CdHg2Mg3Te8Zn2 in C2, #5 by PET-OMat-S+D3(BJ) (machine-learned potential) → bulk modulus B0 40 GPa
ordered Si0.5Ge2.5N4 in Pm, #6, neutral Va_N (site 1 of 8), 28-atom cell by r²SCAN → net spin magnetization integrated over the cell 1 Bohr magnetons, maximum site-projected spin moment 0.219 Bohr magnetons
B2PSb in P3m1, (11-20) surface, 3.5 Å film by GGA-PBE → electron affinity 4.36 eV
Al3As3InP in Cm, #8, Mg_In, 1 in 4 by GGA-PBEsol → unit-cell parameter a 8.095 Å, lattice constant b 8.045 Å, c 7.005 Å, average distance from the dopant site to its 4 nearest neighbors 2.565 Å, ΔV_atom/V_atom -0.299 %
(010) CN2Ti2V surface in Immm, #71, 6.2 Å film by GGA-PBEsol → density of states N(E) averaged over approximately EF ± 0.2 eV 0.422 states/eV per atom
ordered Cd0.5Zn0.5Te in R3m, #160 by PET-MAD-S 1.6 (machine-learned potential) → volume per atom 31.8 Å³/atom
HfSi4Ta2Zr in Pmm2, #25, neutral Va_Hf, 32-atom cell, from the pure elements by DFT-LDA → formation energy 2.70 eV
(010) ordered Hf0.5Zr0.5O2 surface in Pc, #7, 10.6 Å film by GGA-PBE → IP 7.04 eV
ordered GaP0.2As0.8 in Cm, #8, Sb_As (site 3 of 4), 1 in 12 by GGA-PBE (remark: doubtful: it includes the strain energy of another functional's geometry) → substitutional energy 0.55 eV
CoFeNiPd in Pmmm, #47, Cu_Co, 12.5% Cu by GGA-PBEsol → unit-cell parameter a 3.567 Å, lattice constant b 3.598 Å, c 3.680 Å, average distance from the dopant site to its 12 nearest neighbors 2.577 Å, ΔV_atom/V_atom 0.262 %
beta-indium(II) selenide by MACE-MPA-0+D3(BJ) (machine-learned potential) → volume per atom 30.4 Å³/atom
CdMgSSe in P3m1, #156 by GGA-PBEsol → enthalpy of formation -0.93 eV atom⁻¹